DFT results

compound, space group, system, functional, remark, result
bare (111)-oriented Ir, -, "band of the antisymmetric C-H stretch of CH2 bonded to C and Ir (one mode per cell) at the reacting site after the step Pt(MeCp)Me3 → C9H15Pt* + H* (Pt(MeCp)Me3 dissociates at a C-H bond of the ring's methyl), A_cell = 1.0 nm²", r2SCAN+rVV10, such values missed their lab check in r2SCAN+rVV10; the product may have lower forms, harmonic vibrational frequency 3135 cm⁻¹; ν_anh (Morse estimate) 3003 cm⁻¹; harmonic wavenumber ν̃ of the deuterated analogue (D instead of H) 2330 cm⁻¹
α-cristobalite SiO2(101) with 4.9 single silanols per nm², -, "band of the antisymmetric N-C stretch of CH3 bonded to N (mixed with the rock of CH3 bonded to N; the 2nd highest in wavenumber of 3 such; one mode per cell) at the reacting site after the step Hf-O-H* + SiH(NMe2)3 → Hf-O-SiH(NMe2)2* + HNMe2 (earlier: HfCl4 binds at O-H and loses Cl as HCl, then H2O replaces the grafted group's Cl with OH, releasing HCl (three times)), 1.6 nm² cell", rev-vdW-DF2, such values missed their lab check in r2SCAN+rVV10; the product may have lower forms, harmonic vibrational frequency 1112 cm⁻¹
GaN, -, "Si–Be complex (Si_{Ga}–Be_{Ga}), charge 0, Cs symmetry, local vibrational mode: the highest of 9, mainly a stretch of N-Si", r²SCAN, -, harmonic frequency 810 cm⁻¹; ω_harm (defect ²⁸Si → ³⁰Si) 803 cm⁻¹; harmonic frequency ω with nitrogen-15 substituted for one nitrogen-14 atom at a distance of 1.76 Å from the defect's silicon 795 cm⁻¹
AsGa, -, "N–Ga complex (N_{As}–Ga_{As}), charge -2, Cs symmetry, local vibrational mode: the highest of 3", RPBE at r2SCAN's lattice, -, "harmonic vibrational frequency (64-site supercell, single k-point) 480 cm⁻¹"
β-phase Si3N4 (0001) surface with areal densities of 6.0 NH2/nm² and 6.0 NH/nm², -, "loss peak (mostly the scissor of NH2 bonded to Si) in the infrared difference spectrum (after less before, reacting groups only, field normal to the surface, 20 cm-1 line width) of the step N-H* + HfI4 → N-HfI3* + HI, A_cell = 1.5 nm²", r2SCAN+rVV10, such values missed their lab check in r2SCAN+rVV10; the product may have lower forms, harmonic vibrational frequency 1540 cm⁻¹
"hydroxylated α-Al2O3(0001), with 15.3 bridging OH per nm²", -, "loss peak (mostly the antisymmetric deformation of CH3 bonded to Si) in the infrared difference spectrum (after less before, reacting groups only, field normal to the surface, 20 cm-1 line width) of the step O-SiMe3* + ZnEt2 → O-ZnEt* + SiMe3Et (earlier: SiMe3(NMe2) binds at O-H and loses NMe2 as HNMe2), 1.4 nm² cell", r2SCAN+rVV10, such values missed their lab check in r2SCAN+rVV10; the product may have lower forms, harmonic vibrational frequency 1490 cm⁻¹
Ru(0001) surface with a (2×2) overlayer of O in hcp hollows at 0.25 ML coverage, -, "band of the rock of CH3 bonded to three Ru (the lower in wavenumber of 2 such; one mode per cell) at the reacting site after the step AlMe3 → AlMe2* + Me*, A_cell = 1.0 nm²", rev-vdW-DF2, such values missed their lab check in r2SCAN+rVV10; the product may have lower forms, harmonic vibrational frequency 591 cm⁻¹
2H-Se2W, P63/mmc, "H–Re complex (H_{i}–Re_{W}), 2H polytype, at the measured lattice, charge +1, C2v symmetry, local vibrational mode: the highest of 3", r²SCAN, -, "harmonic frequency 1430 cm⁻¹; harmonic vibrational frequency (72-site supercell, single k-point) 1399 cm⁻¹; harmonic wavenumber with deuterium substituted for the hydrogen atom of the defect 1014 cm⁻¹"
molybdenite (MoS2), P63/mmc, "O–Cl complex (O_{S}–Cl_{S}), 2H polytype, at the measured lattice, charge +1, C3v symmetry, local vibrational mode: the 3rd highest of 3, mostly of atoms other than the defect's O, in a phonon gap", RPBE, "its lab check passed, but had no case like this", harmonic frequency 240 cm⁻¹
HfO2, Pca21, "N on O's site next to Sr on Hf's site, charge +1, at a 3-fold site of O, C1 symmetry, local vibrational mode: the only one", r²SCAN, "its lab check passed, but had no case like this; the structure may be metastable in r2SCAN", harmonic frequency 937 cm⁻¹; ν̃_harm (¹⁴N → ¹⁵N at the defect's N) 916 cm⁻¹
OZn, -, "vacancy–S complex (V_{Zn}–S_{O}), charge -2, Cs symmetry, local vibrational mode: the 3rd highest of 4 found about its light atoms, mainly a stretch of Zn-S, in a phonon gap", r²SCAN, "its lab check passed, but had no case like this", harmonic frequency 320 cm⁻¹; harmonic vibrational wavenumber after ³²S → ³⁴S isotopic substitution at the S atom of the defect 317 cm⁻¹
bare Mo(110), -, "band of the C-H stretch of CH3 bonded to three Mo (the 2nd highest in wavenumber of 3 such; one mode per cell) at the reacting site after the step InMe3 → InMe2* + Me*, 1.1 nm² cell", rev-vdW-DF2, such values missed their lab check in r2SCAN+rVV10; the product may have lower forms, harmonic vibrational frequency 2679 cm⁻¹
"AlN(10-10), with one NH2 on each top Al and one H on each top N", -, "band of the wag of NH2 bonded to Al (mixed with the bend of NH bonded to Al and Mo; the lower in wavenumber of 2 such; one mode per cell) at the reacting site after the step N-H* + MoO2Cl2 → N-MoO2Cl* + HCl, 0.9 nm² cell", GGA-PBEsol, "the product may have lower forms; less sure, as it couples to atoms that were held", harmonic vibrational frequency 586 cm⁻¹
bare Rh(111), -, "band of the C-C stretch of CH3 bonded to C (2 modes per cell) at the reacting site after the step ZnEt2 → ZnEt* + Et*, 1.0 nm² cell", r2SCAN+rVV10, such values missed their lab check in r2SCAN+rVV10; the product may have lower forms, mean harmonic wavenumber weighted by IR intensity 1007 cm⁻¹
Si(001)-2×1 with all other surface sites capped by H, -, "band of the antisymmetric Si-H stretch of SiH3 bonded to Si (mixed with the antisymmetric Si-H stretch of SiH3 bonded to C; one mode per cell) at the reacting site after the step Si2H6(g) → SiH3* + SiH3* (at the two atoms of one dimer (bare Si and bare C)), A_cell = 2.4 nm²", GGA-PBEsol, the product may have lower forms, harmonic vibrational frequency 2139 cm⁻¹
hexagonal La2O3, -, "H–vacancy complex (H_{i}–V_{La}), charge -2, C1 but nearly Cs symmetry, local vibrational mode: the highest of 3, mainly a stretch of O-H", HSE06 at r2SCAN's lattice, -, harmonic frequency 3795 cm⁻¹
InP, -, "vacancy–C complex (V_{P}–C_{P}), charge +2, Cs symmetry, local vibrational mode: the highest of 3, mainly a stretch of In-C", HSE06 at r2SCAN's lattice, -, "harmonic vibrational frequency (64-site supercell, single k-point) 596 cm⁻¹"
cubic Y2O3, Ia-3, "vacancy of O next to interstitial H, charge +1, C1 symmetry, local vibrational mode: the 2nd highest of 3", HSE06 at r2SCAN's lattice, the H fills the vacancy, harmonic frequency 868 cm⁻¹